{"formula": "Cu-In-Sn compound Cu4In3Sn", "sg": "Pmm2", "case": "mercury on the indium site (Hg_In) (site 2 of 3), 1 in 12", "xc": "GGA-PBEsol", "average DOS within approximately ±0.4 eV of the Fermi level [states/eV per atom]": 0.310}
{"formula": "La2Pt3InSi4", "sg": "P-4m2", "case": "neutral Pt-on-Si antisite (site 2 of 3), 30-atom cell", "xc": "GGA-PBEsol", "average DOS within approximately ±0.4 eV of the Fermi level [states/eV per atom]": 0.344}
{"formula": "Sc5In2Al", "sg": "Fmmm", "case": "Si substituting for Al, 1 in 4", "xc": "HSE", "average DOS within approximately ±0.4 eV of the Fermi level [states/eV per atom]": 0.771}
{"formula": "La3Y5S8", "sg": "R-3m", "case": "neutral S vacancy (next to 3 La and 3 Y), 32-atom cell", "xc": "GGA-PBEsol", "average DOS within approximately ±0.4 eV of the Fermi level [states/eV per atom]": 0.490}
{"formula": "Rb2NbCl6 (rubidium niobium chloride)", "sg": "Fm-3m", "case": "sulfur on the chlorine site (S_Cl), 1 in 24", "xc": "SOGGA", "average DOS within approximately ±0.4 eV of the Fermi level [states/eV per atom]": 0.683}
{"formula": "Ti-Ag-Al compound Ti2AgAl3", "sg": "C2/m", "xc": "HSE", "average DOS within approximately ±0.4 eV of the Fermi level [states/eV per atom]": 0.324}
{"formula": "ThSi2-type YSi2", "sg": "I41/amd", "xc": "BEEF-vdW", "average DOS within approximately ±0.4 eV of the Fermi level [states/eV per atom]": 0.415}
{"formula": "TaTiNbMo5", "sg": "Fmm2", "xc": "GGA-PBEsol", "average DOS within approximately ±0.4 eV of the Fermi level [states/eV per atom]": 0.729, "ΔH_mix relative to TaNb2Mo5 (I4/mmm) and TaTi2Mo5 (I4/mmm) [meV atom⁻¹]": -9.520}
{"formula": "Pt2Si3 (platinum silicide)", "sg": "P63/mmc", "case": "tungsten on the silicon site (W_Si) (4-fold site), 1 in 18", "xc": "LDA", "average DOS within approximately ±0.4 eV of the Fermi level [states/eV per atom]": 0.338}
{"formula": "Sr-Pt-Cu-Al compound SrPtCuAl5", "sg": "Imm2", "case": "neutral aluminum-on-platinum antisite defect (Al_Pt), 32-atom cell", "xc": "HSE", "average DOS within approximately ±0.4 eV of the Fermi level [states/eV per atom]": 0.231}
{"formula": "Na4PtO4 (sodium platinum oxide)", "sg": "I4/m", "xc": "r2SCAN+rVV10", "remark": "doubtful: a missing or small moment may come from starting with too little spin, or none", "average DOS within approximately ±0.4 eV of the Fermi level [states/eV per atom]": 0.729}
{"formula": "Sc-Ru-Rh-Sn compound Sc4RuRh2Sn", "sg": "R-3m", "xc": "LDA", "average DOS within approximately ±0.4 eV of the Fermi level [states/eV per atom]": 0.528}
{"formula": "Ni-Cu-Al compound NiCu3Al2", "sg": "P3m1", "case": "silicon on the aluminum site (Si_Al) (site 3 of 4), 25% Si", "xc": "PBEsol+SOC", "remark": "doubtful: the cells may be in different spin or electronic states, so their differences needn't come from the stated change", "average DOS within approximately ±0.4 eV of the Fermi level [states/eV per atom]": 0.529, "total spin moment per cell [μB]": 0.305}
{"formula": "LaNiRhSn2", "sg": "P4/nmm", "case": "neutral Rh vacancy, 30-atom cell", "xc": "HSE", "average DOS within approximately ±0.4 eV of the Fermi level [states/eV per atom]": 0.417}
{"formula": "NbW3Se6Te2", "sg": "P3m1", "xc": "MN15-L", "average DOS within approximately ±0.4 eV of the Fermi level [states/eV per atom]": 0.261}
{"formula": "Ta2Nb3CN4", "sg": "P-6m2", "case": "boron on the nitrogen site (B_N) (next to 3 Nb and 3 Ta), 1 in 16", "xc": "GGA-PBEsol", "average DOS within approximately ±0.4 eV of the Fermi level [states/eV per atom]": 0.383}
{"formula": "Zr3Pd4Ge2Si2", "sg": "C2/m", "case": "antimony on the silicon site (Sb_Si), 1 in 6", "xc": "GGA-PBEsol", "average DOS within approximately ±0.4 eV of the Fermi level [states/eV per atom]": 0.393}
{"formula": "Nb5Si3 (niobium silicide)", "sg": "P63/mcm", "xc": "AM05", "average DOS within approximately ±0.4 eV of the Fermi level [states/eV per atom]": 0.716}
{"formula": "Nb6NiAu", "sg": "Pm-3", "xc": "HSE", "average DOS within approximately ±0.4 eV of the Fermi level [states/eV per atom]": 0.950}
{"formula": "D019 Ti3Sn", "sg": "P63/mmc", "case": "aluminum on the tin site (Al_Sn), 1 in 6", "xc": "GGA-PBEsol", "average DOS within approximately ±0.4 eV of the Fermi level [states/eV per atom]": 1.159}
{"formula": "tau4-FeAl3Si2", "sg": "Pbcn", "case": "nickel on the iron site (Ni_Fe), 1 in 4", "xc": "r²SCAN", "average DOS within approximately ±0.4 eV of the Fermi level [states/eV per atom]": 0.218}
{"formula": "TiRuSi (titanium ruthenium silicide)", "sg": "Pnma", "case": "hafnium on the titanium site (Hf_Ti), 1 in 8", "xc": "r2SCAN+SOC", "average DOS within approximately ±0.4 eV of the Fermi level [states/eV per atom]": 0.438}
{"formula": "V-Ni-Pt compound V3NiPt", "sg": "Cmcm", "xc": "SOGGA", "average DOS within approximately ±0.4 eV of the Fermi level [states/eV per atom]": 0.898}
{"formula": "Ag5Cu", "sg": "Amm2", "case": "Li substituting for Cu, 1 in 6", "xc": "GGA-PBEsol", "average DOS within approximately ±0.4 eV of the Fermi level [states/eV per atom]": 0.281}